MACE-MPA-0 (machine-learned potential) gives Ag2Ca2SbAs (Pmm2) a shear modulus (Hill average) of 18.41 GPa, a Young's modulus (Hill average) of 47.94 GPa, a Poisson's ratio (Hill average) of 0.302, a longitudinal speed of sound in a polycrystal of 3.454 km/s, a transverse speed of sound in a polycrystal of 1.839 km/s and an elastic Debye temperature of 209.1 K.

MACE-MPA-0 (machine-learned potential) gives VHI (P63/mmc) a shear modulus (Hill average) of 5.58 GPa, a Young's modulus (Hill average) of 15.76 GPa, an elastic constant C11 of 49.03 GPa, an elastic constant C12 of 41.29 GPa, an elastic constant C13 of 8.53 GPa and an elastic constant C33 of 60.48 GPa.

DFT-PBE gives gallium arsenide (GaAs) a shear modulus (Hill average) of 39.86 GPa, a Young's modulus (Hill average) of 97.93 GPa, an elastic constant C11 of 98.18 GPa, an elastic constant C12 of 41.04 GPa and an elastic constant C44 of 49.83 GPa. When GaAs (F-43m) is measured, the shear modulus is 48.8 GPa (zincblende, isotropic polycrystal average), the Young's modulus is 120 GPa (zincblende), the C11 is 119 GPa (cubic, 298 K), the C12 is 53.8 GPa (zincblende, 300 K, recommended value) and the C44 is 59.6 GPa (zincblende).

SevenNet-0 (machine-learned potential) gives AlIn6As7 (I-4m2) a shear modulus (Hill average) of 18.38 GPa, a Young's modulus (Hill average) of 48.45 GPa, an elastic constant C11 of 72.75 GPa, an elastic constant C12 of 28.20 GPa, an elastic constant C13 of 33.55 GPa and an elastic constant C33 of 62.56 GPa.

PET-OMat-S (machine-learned potential) predicts that VPtTe4 (P-3m1) has a shear modulus (Hill average) of 12.29 GPa, a Young's modulus (Hill average) of 33.00 GPa, an elastic constant C11 of 78.81 GPa, an elastic constant C12 of 46.65 GPa, an elastic constant C13 of 29.59 GPa and an elastic constant C33 of 26.34 GPa.

PET-OMat-S (machine-learned potential) predicts that Pd9PtFeMn (P3m1) has a shear modulus (Hill average) of 55.05 GPa, a Young's modulus (Hill average) of 147.1 GPa, an elastic constant C11 of 245.4 GPa, an elastic constant C12 of 111.9 GPa, an elastic constant C13 of 94.45 GPa and an elastic constant C33 of 253.8 GPa.

DFT (LDA) predicts that lanthanum arsenide (LaAs) (F-43m) has a shear modulus (Hill average) of 3.51 GPa, a Young's modulus (Hill average) of 10.28 GPa and an energy relative to the rocksalt structure of 607.1 meV/atom.

DFT-PBE predicts that BiTiLaO6 (P312) has a shear modulus (Hill average) of 44.94 GPa, a Young's modulus (Hill average) of 119.9 GPa, an elastic constant C11 of 211.3 GPa, an elastic constant C12 of 115.5 GPa and an elastic constant C13 of 81.64 GPa.